According to ωB97X-D3(BJ), gaseous PdF(hfac)⁺ (doublet, cation of: fluoro(hexafluoroacetylacetonato)palladium) has a distance between the central Pd atom and a coordinating F atom of 1.820 angstrom, a distance from the Pd centre to the nearest ligand O atom of 2.029 angstrom, a longest center-to-ligand Pd–O distance of 2.059 angstrom, a smallest ∠(F–Pd–O) of 92 °, a maximum F-Pd-O angle of 178 ° and a bond angle ∠(O–Pd–O) of 90 °.